Calculated properties

Formula & System & Functional & Remark & Result \\
\hline
Si(100)-(2×1), with one H on each dimer atom & band of the antisymmetric deformation of CH3 bonded to C (2 modes per cell) at the reacting site after the step Si-H* + Hf(NEtMe)4 → Si-NEtMe* + HfH(NEtMe)3, 1.2 nm² cell & GGA-PBEsol & not checked against measurements; the product may have lower forms & I$_{IR}$ per cell (E ⊥ surface) 6.2 km/mol \\
InP(100)-(2×2), ending in P dimers with one H each & band of the bend of PH bonded to two In and P (the lower in wavenumber of 2 such; 4 modes per cell), computational cell 1.4 nm² in area & r²SCAN+rVV10 & not checked against measurements & I$_{IR}$ per cell (E ⊥ surface) 0.0 km/mol \\
β-Si$_{3}$N$_{4}$(0001) with 6.0 NH$_{2}$/nm² and 6.0 NH/nm² & band of the bend of NH bonded to two Si (the 3rd highest in wavenumber of 4 such; one mode per cell) at the reacting site after the step N-H* + Si(nPr)Cl3 → N-Si(nPr)Cl2* + HCl, computational cell 1.5 nm² in area & GGA-PBEsol & not checked against measurements; the product may have lower forms; rough, from few k-points & in-plane IR intensity per cell (x + y) 230 km/mol \\
α-cristobalite SiO2(101) with 4.9 single silanols per nm² & band of the bend of CH bonded to two C and Hf (mixed with the rock of CH3 bonded to N; the 2nd highest in wavenumber of 5 such; 2 modes per cell) at the reacting site before the step O-Hf(C5H5)(NMe2)2* → O-HfH(C5H5)(NMe2)* + MeN=CH2 (earlier: HfCp(NMe2)3 binds at O-H and loses NMe2 as HNMe2), 1.6 nm² cell & GGA-PBEsol & not checked against measurements; rough, from few k-points & in-plane IR intensity per cell (x + y) 11 km/mol \\